{"compound": "Ta10Ge6Si", "space_group": "P-31m, No. 162", "method": "r2SCAN", "volume [Å³/atom]": 16.3}
{"compound": "PtBiTe", "space_group": "P3m1, No. 156", "method": "r2SCAN", "bulk modulus [GPa]": 46}
{"compound": "TiLi2TeO6", "space_group": "Pnn2, No. 34", "method": "r2SCAN", "shear modulus [GPa]": 62, "Young's modulus [GPa]": 156}
{"compound": "CaCs2H4", "space_group": "I4/mmm, No. 139", "method": "G0W0 with spin-orbit coupling", "calculated band gap [eV]": 5.57}
{"compound": "Ba2Pb4O2H2S5", "space_group": "R-3m, No. 166", "method": "HSE06", "calculated band gap [eV]": 1.41}
{"compound": "Cu4NaK3Se4", "space_group": "P-3m1, No. 164", "method": "the study of doping limits (r2SCAN, against HSE06's band edges)", "p-type doping limit above the valence-band top [eV]": -1.37, "n-type doping limit below the conduction-band bottom [eV]": 0.98}
{"compound": "ZrHf4Pb5O15", "space_group": "R3m, No. 160", "system": "(11-20) face", "method": "r2SCAN", "surface energy [J/m2]": 1.29}
{"compound": "Ir6Ba3RbO19", "space_group": "R3, No. 146", "method": "r2SCAN", "volume [Å³/atom]": 14.6}
{"compound": "TiBiNaO4", "space_group": "P2_1/c, No. 14", "method": "r2SCANh", "volume [Å³/atom]": 13.2}
{"compound": "Zn4MgO5", "space_group": "I-4, No. 82", "method": "HSE06", "formation energy [eV/atom]": -1.77}
{"compound": "Nb3Mo2Si3C", "space_group": "P63/mcm", "method": "r2SCAN", "shear modulus [GPa]": 120, "Young's modulus [GPa]": 308}
{"compound": "RbKPdTeO5", "space_group": "P21/m", "method": "r2SCAN", "density [g/cm³]": 5.35, "energy above competing phases [meV/atom]": 2, "cohesive energy [eV/atom]": 3.79}
{"compound": "Ga2NiSrGe", "space_group": "I4mm, No. 107", "system": "(112) face, spin polarisation off", "method": "r2SCAN", "surface energy [J/m2]": 0.93}
{"compound": "Mg6Cu16Si7-type Ni16Zr6Ge7", "method": "r2SCAN", "density [g/cm³]": 8.56, "energy above competing phases [meV/atom]": -29, "cohesive energy [eV/atom]": 5.28, "states at Fermi level [per eV per atom]": 0.58}
{"compound": "ZnBeAlPN4", "space_group": "Pc", "method": "DD-r2SCANH with spin-orbit coupling", "calculated band gap [eV]": 6.63}
{"compound": "Mn2FeGaAl2", "space_group": "P4/mmm", "method": "r2SCAN", "volume [Å³/atom]": 13.6}
{"compound": "InHg2LiS4", "space_group": "Pmn2_1, No. 31", "system": "(010) face", "method": "r2SCAN+rVV10", "surface energy [J/m2]": 0.35}
{"compound": "V2K3AsO8", "space_group": "P1, No. 1", "method": "G0W0 from r2SCAN", "least direct gap by G0W0 from r2SCAN [eV]": 5.15, "excess of the least direct gap over the band gap by G0W0 from r2SCAN [eV]": 0.11}
{"compound": "Ga2SeS", "space_group": "P6_3mc, No. 186", "method": "r2SCAN+rVV10", "shear modulus [GPa]": 21, "Young's modulus [GPa]": 52}
{"compound": "MoW2N3", "space_group": "P4/mmm, No. 123", "system": "dilute Cu impurity", "method": "r2SCAN", "heat of solution of Cu [eV]": 2.07, "heat of solution of Cu at saturation [eV]": 2.07, "change of volume by one atom of Cu [Å³]": 6.3, "excess of the heat at saturation over that from the element [eV]": 0.00}
{"compound": "rock-salt scandium mononitride", "method": "PBEsol", "density [g/cm³]": 4.40, "energy above competing phases [meV/atom]": -256, "states at Fermi level [per eV per atom]": 0.03, "lab value": "density 4.21 g/cm³ (B1)"}
{"compound": "SnAl5Ba5", "space_group": "P-6m2, No. 187", "method": "r2SCAN", "density [g/cm³]": 4.36, "energy above competing phases [meV/atom]": -14, "cohesive energy [eV/atom]": 3.29, "states at Fermi level [per eV per atom]": 0.35}
{"compound": "Nb14InLi13O28", "space_group": "P-3, No. 147", "system": "(10-10) face", "method": "r2SCAN", "remark": "may be polar", "surface energy [J/m2]": 1.76}
{"compound": "Ba7PoS6", "space_group": "R-3, No. 148", "method": "r2SCAN+rVV10", "formation energy [eV/atom]": -2.33}
{"compound": "GdAg8Hg15ZnB7Se32", "space_group": "P1", "method": "r2SCAN+rVV10", "density [g/cm³]": 7.31, "energy above competing phases [meV/atom]": 67, "cohesive energy [eV/atom]": 2.95}
{"compound": "yttrium nickelate (YNiO3)", "space_group": "R-3, No. 148", "method": "r2SCAN+U", "formation energy [eV/atom]": -2.46}
{"compound": "W6ThLa3O24", "space_group": "P-1, No. 2", "method": "HSE06", "remark": "the magnetic order is undecided", "net magnetic moment [μB/atom]": 0.03}
{"compound": "orthorhombic praseodymium scandium oxide", "method": "r2SCAN", "formation energy [eV/atom]": -3.77}
{"compound": "Hf6Ni7Ga16", "space_group": "Fm-3m", "method": "r2SCAN", "bulk modulus [GPa]": 144}
{"compound": "copper(II) metavanadate (CuV2O6)", "space_group": "P-1, No. 2", "system": "(100) face", "method": "r2SCAN", "surface energy [J/m2]": 0.34}
{"compound": "V3NiO", "space_group": "Cmcm", "method": "r2SCAN", "formation energy [eV/atom]": -0.88}
{"compound": "LiZnInS3", "space_group": "R3m", "method": "r2SCAN", "calculated least direct gap [eV]": 2.76}